## Ir₇Y₃B₂ in R3̄m, no. 166
DFT-r2SCAN results
average net Bader charge per Y atom: 1.76 e
average net Bader charge per Ir atom: -0.78 e
average net Bader charge per B atom: 0.11 e

## CuLuSrTeSe₂ in Cmcm, no. 63
r2SCAN+rVV10 results
average net Bader charge per Sr atom: 1.51 e
average net Bader charge per Lu atom: 1.88 e
average net Bader charge per Cu atom: 0.19 e
average net Bader charge per Te atom: -1.08 e
average net Bader charge per Se atom: -1.25 e

## Pd₆Ca₅P₆ in Pmma, no. 51
DFT-r2SCAN results
average net Bader charge per Ca atom: 1.45 e
average net Bader charge per Pd atom: -0.48 e
average net Bader charge per P atom: -0.73 e

## SnZn₃Mg₂ in P6₃/mmc, no. 194
DFT-r2SCAN results
average net Bader charge per Mg atom: 1.54 e
average net Bader charge per Zn atom: -0.51 e
average net Bader charge per Sn atom: -1.56 e

## PdNi₃Zr₂HfAs₄ in Pm, no. 6
DFT-r2SCAN results
average net Bader charge per Hf atom: 1.70 e
average net Bader charge per Zr atom: 1.60 e
average net Bader charge per Ni atom: -0.17 e
average net Bader charge per Pd atom: -0.62 e
average net Bader charge per As atom: -0.95 e

## Bi₂GaK₃ in Ibam, no. 72
r2SCAN+rVV10 results
average net Bader charge per K atom: 0.74 e
average net Bader charge per Ga atom: 0.16 e
average net Bader charge per Bi atom: -1.19 e

## InCs₃Br₆ in P4₂/m, no. 84
r2SCAN+rVV10 results
average net Bader charge per Cs atom: 0.85 e
average net Bader charge per In atom: 1.54 e
average net Bader charge per Br atom: -0.68 e

## CoSn₂V₃P₆O₂₄ in P1, no. 1
r2SCAN+U results
average net Bader charge per Co atom: 1.51 e
average net Bader charge per Sn atom: 1.55 e
average net Bader charge per V atom: 2.34 e
average net Bader charge per P atom: 3.89 e
average net Bader charge per O atom: -1.46 e

## Cu3WO6 in Pa-3
r2SCAN+U results
average net Bader charge per Cu atom: 1.25 e
average net Bader charge per W atom: 3.14 e
average net Bader charge per O atom: -1.15 e

## Sn4Se3S in Pmn21
r2SCAN+rVV10 results
average net Bader charge per Sn atom: 0.94 e
average net Bader charge per Se atom: -0.91 e
average net Bader charge per S atom: -1.04 e

## vacancy-ordered double perovskite Cs2SnBr6 in Fm-3m
r2SCAN+rVV10 results
average net Bader charge per Cs atom: 0.86 e
average net Bader charge per Sn atom: 1.79 e
average net Bader charge per Br atom: -0.58 e

## SrAlIO6 in P-31c
DFT-r2SCAN results
average net Bader charge per Sr atom: 1.72 e
average net Bader charge per Al atom: 2.59 e
average net Bader charge per I atom: 3.66 e
average net Bader charge per O atom: -1.33 e

## CdAu₅Li₂ in I4/mmm, no. 139
DFT-r2SCAN results
average net Bader charge per Li atom: 0.88 e
average net Bader charge per Au atom: -0.43 e
average net Bader charge per Cd atom: 0.39 e

## β-BiKP₂Se₆
r2SCAN+rVV10 results
average net Bader charge per K atom: 0.82 e
average net Bader charge per Bi atom: 1.22 e
average net Bader charge per P atom: 0.41 e
average net Bader charge per Se atom: -0.48 e

## Ag₁₇Ca₂ in R3̄m, no. 166
DFT-r2SCAN results
average net Bader charge per Ca atom: 1.47 e
average net Bader charge per Ag atom: -0.17 e

## WTaCa₂O₆ in R3, no. 146
r2SCAN+U results
average net Bader charge per Ca atom: 1.61 e
average net Bader charge per Ta atom: 2.97 e
average net Bader charge per W atom: 2.07 e
average net Bader charge per O atom: -1.38 e